Crystal; Symmetry; System; Theory; Remark; Result
Nb-Ta-Mo compound Nb2TaMo; Pmmm; -; PET-OMAD-S (machine-learned potential); -; bulk modulus 177 GPa
barium tin telluride (BaSn2Te3); P-3m1; -; r²SCAN; -; "density 5.779 g/cm³; mean distance to the nearest neighbour 3.275 Å; lattice constant a 4.665 Å; lattice constant c 11.55 Å; mean distance from the Ba site to its 6 nearest neighbours 3.467 Å"
francium osmium fluoride (FrOsF6); R-3m; -1% equibiaxial strain in (10-10); GGA-PBEsol; -; volume 19 Å³ per atom
TiWS2Te2; P-6m2; -; HSE; doubtful: it includes the strain energy of another functional's geometry; formation energy -0.7 eV per atom